DFT (r2SCAN) gives LuNi2Si2 (I4/mmm) (-2% uniaxial strain along [100]) an average DOS within approximately ±0.2 eV of the Fermi level of 0.606 states/eV per atom, a strain energy of 3.547 meV atom⁻¹ and a uniaxial stress (tension positive) of -3.905 GPa. DFT (r2SCAN) predicts that La2Zr3Zn2 (R3m) has an average DOS within approximately ±0.2 eV of the Fermi level of 0.727 states/eV per atom. optB88-vdW gives Nb6InSn (Pm-3) (+2% uniaxial strain along [001], other dimensions held) an average DOS within approximately ±0.2 eV of the Fermi level of 1.492 states/eV per atom. MVS gives In2Ga2NSb3 (P3m1) (+1.2% shear strain between [11-20] and [0001]) an average DOS within approximately ±0.2 eV of the Fermi level of 0.108 states/eV per atom. PBEsol+D3(BJ) gives Ca2Cu3Ga (Cm) an average DOS within approximately ±0.2 eV of the Fermi level of 0.552 states/eV per atom. mBEEF predicts that Ti3Ru2CoAl3 (P-62m) has an average DOS within approximately ±0.2 eV of the Fermi level of 0.635 states/eV per atom. DFT (PBEsol) gives BaVO2 (R-3m) (remark: not the ground state) an average DOS within approximately ±0.2 eV of the Fermi level of 1.226 states/eV per atom, an average Fermi velocity of 1.232 10⁵ m/s, a spin polarization near EF of 81.48 % and a maximum site-projected spin moment of 1.845 μ_B. hybrid DFT (HSE06) predicts that Ag5InGe (P4/mmm) has an average DOS within approximately ±0.2 eV of the Fermi level of 0.257 states/eV per atom. hybrid DFT (HSE06) gives WNi3Cd2 (P4/mmm) an average DOS within approximately ±0.2 eV of the Fermi level of 0.437 states/eV per atom. hybrid DFT (HSE06) gives AgPdO2 (Pmmm) an average DOS within approximately ±0.2 eV of the Fermi level of 0.231 states/eV per atom and an average Fermi velocity of 4.676 10⁵ m/s. BLYP predicts that ScAu4In (Cmmm) (on the lattice of YAu4In) has an average DOS within approximately ±0.2 eV of the Fermi level of 0.393 states/eV per atom. DFT (LDA) predicts that B5N3As2 (Imm2) (on the lattice of B5N3P2) has an average DOS within approximately ±0.2 eV of the Fermi level of 0.041 states/eV per atom. MS1 predicts that MnIn (P6/mmm) (-1% uniaxial strain along [11-20]) has an average DOS within approximately ±0.2 eV of the Fermi level of 0.556 states/eV per atom, a spin polarization near EF of -51.18 % and a maximum site-projected spin moment of 3.733 μ_B. WC gives TiNb3 (P4/nmm) an average DOS within approximately ±0.2 eV of the Fermi level of 1.706 states/eV per atom. rMS-RPBEl gives Sb2O2Te (I4/mmm) an average DOS within approximately ±0.2 eV of the Fermi level of 0.104 states/eV per atom. DFT (LDA) gives Nb4Cu (C2/m) an average DOS within approximately ±0.2 eV of the Fermi level of 0.997 states/eV per atom.